Simulation summary

Formula & Space group & System & Theory & Remark & Result \\
\hline
hexagonal GaN & - & neutral gallium vacancy, 36 atoms/cell & HSE06@PBE & doubtful & net spin moment of the cell 3 μB \\
Sc2Au2SnGe & P-4m2 & - & DFT-r2SCAN & - & lattice constant a 4.490 Å; lattice constant c 6.358 Å \\